rev-vdW-DF2 gives the surface step C2H5* + O* → CH3CH* + OH* on the (211) face of rhodium a d_TS(C-H), breaking bond of 1.33 angstrom, a transition-state H–O distance for the bond being formed of 1.27 angstrom, a ν‡ (magnitude of the imaginary frequency, fixed slab) of 1381 1/cm, a net adsorbate charge at the transition state from Bader analysis of -0.72 e and a ZPE difference between transition state and initial state of -0.17 eV. rev-vdW-DF2 predicts that the reaction CHCCHCCCH* + O* → CHCCCHCC* + OH* on Ru(10-11) has a d_TS(C-H), breaking bond of 1.38 angstrom, a transition-state H–O distance for the bond being formed of 1.28 angstrom, a ν‡ (magnitude of the imaginary frequency, fixed slab) of 1580 1/cm, a net adsorbate charge at the transition state from Bader analysis of -1.83 e and a ZPE difference between transition state and initial state of -0.13 eV. rev-vdW-DF2 predicts that the reaction cyclo[CH2CH2CH2CH2CH]* → cyclo[CH2CH2CH2CHCH]* + H* on Mo(110) has a d_TS(C-H), breaking bond of 1.53 angstrom, a ν‡ (magnitude of the imaginary frequency, fixed slab) of 940 1/cm, a net adsorbate charge at the transition state from Bader analysis of -0.64 e and a ZPE difference between transition state and initial state of -0.14 eV. rev-vdW-DF2 gives the reaction CH2CCHCH* → CH2CCHC* + H* on Ir(111) a d_TS(C-H), breaking bond of 1.52 angstrom, a ν‡ (magnitude of the imaginary frequency, fixed slab) of 848 1/cm, a net adsorbate charge at the transition state from Bader analysis of -0.51 e and a ZPE difference between transition state and initial state of -0.13 eV.